DFT results

| compound | space group | system | theory | remark | result |
|---|---|---|---|---|---|
| orthorhombic tantalum tungsten carbide (Ta3W2C5) | Immm, orthorhombic | (010) slab, thickness t = 4.4 Å | r2SCAN | - | work function 3.5 eV |
| tetragonal La8SiSb5 | I-4, tetragonal | neutral La self-interstitial, 28-atom supercell | HSE03 | - | density of states within about 0.4 eV of the Fermi level 0.751 states/eV per atom |
| hexagonal calcium palladium germanide (CaPd3Ge2) | P6_3/mmc, hexagonal | neutral vacant Pd site (12-fold site), relative to the pure elements, supercell of 36 atoms | PET-OMAD-S (machine-learned potential) | - | formation energy 1.3 eV |
| CoPdO2 delafossite | - | (11-20) slab, thickness t = 4.2 Å | LDA | doubtful: it includes the strain energy of another functional's geometry | surface energy 2.1 J/m² |
| hexagonal SrPtIn intermetallic | P-62m, hexagonal | - | r2SCAN | - | lattice constant a 7.616 Å; lattice constant c 4.377 Å; density 9.007 g/cm³; mean distance to the nearest neighbour 2.979 Å; shortest distance between two atoms 2.876 Å |
| hexagonal HfAuAl intermetallic | P-6m2, hexagonal | - | TM | doubtful | density of states within about 0.4 eV of the Fermi level 0.496 states/eV per atom |
| hexagonal tantalum digermanide | P6_222, hexagonal | - | WC | doubtful: it includes the strain energy of another functional's geometry | formation energy -0.3 eV per atom |
| tetragonal GeSiO4 | P-42_1m, tetragonal | (001) slab, thickness t = 5.6 Å | HSE06@PBE | - | theoretical smallest direct gap 5.200 eV |
| monoclinic TiPt2CuAl2 intermetallic | P2/m, monoclinic | (110) slab, thickness t = 11.3 Å | HSE06 | - | theoretical band gap 0.0 eV |
| TiNbW4N6 | Pmm2 | neutral Ti vacancy, 48-atom cell | r²SCAN+SOC | - | density of states within about 0.4 eV of the Fermi level 0.349 states/eV per atom |
| La2PdCu3As4 | C222 | - | r2SCAN | - | density of states within about 0.4 eV of the Fermi level 0.299 states/eV per atom |
| lapieite (NiCuSbS3) | - | - | r2SCAN | - | volume 19 Å³ per atom |
| half-Heusler RhTiSb | - | (110) slab, thickness t = 10.7 Å | PBEsol | - | electron affinity 4.2 eV |
| trigonal RuPbTeO6 | P312, trigonal | - | MACE-MPA-0 (machine-learned potential) | - | bulk modulus 79 GPa |
| tetragonal Sc2ZnAl2 intermetallic | P4/mbm, tetragonal | substitutional Ga on the Al site, site fraction 1/16 | r2SCAN | - | lattice constant a 6.569 Å; lattice constant c 4.400 Å; mean distance from the doped site to its 9 nearest neighbours 2.790 Å; change in volume per atom -0.242 % |
| SnBiSbTe4 | P2/m | sheet, 1 layer | rev-vdW-DF2 | doubtful: it includes the strain energy of another functional's geometry | formation energy -0.2 eV per atom |
| tetragonal mercury zinc sulfide (Hg4ZnS5) | I-4m2, tetragonal | (100) slab, thickness t = 4.1 Å | HSE12 | - | electron affinity 3.6 eV |
| Y4Se3O2 | C2/m | P substituting for Se (6-fold site), 1 in 9 | r2SCAN | - | substitution energy -0.2 eV |
| monoclinic Au3In4 intermetallic | C2/m, monoclinic | neutral Au self-interstitial, 28-atom supercell | r²SCAN+D3(BJ) | - | density of states within about 0.4 eV of the Fermi level 0.328 states/eV per atom |
| hexagonal Ca2YGa6 intermetallic | P6/mmm, hexagonal | (10-10) slab, thickness t = 19.0 Å | LDA | - | density of states within about 0.2 eV of the Fermi level 0.558 states/eV per atom |
| orthorhombic ScAl2 intermetallic | Cmmm, orthorhombic | neutral vacant Al site, 72-site supercell, μ_Al at the Al-rich limit | LDA | doubtful: it includes the strain energy of another functional's geometry | formation energy 1.7 eV |
| orthorhombic MoCo5Pt6 intermetallic | Immm, orthorhombic | - | PBEsol | - | lattice constant a 3.765 Å; lattice constant b 7.449 Å; lattice constant c 11.32 Å; density 16.32 g/cm³; mean distance to the nearest neighbour 2.630 Å; shortest distance between two atoms 2.625 Å |
| monoclinic B4P2AsSb | Cm, monoclinic | (010) slab, thickness t = 8.4 Å | BEEF-vdW | - | theoretical band gap 0.5 eV |
| tin copper oxide (Sn3CuO4) | - | nanosheet | r2SCAN | doubtful | work function 4.7 eV |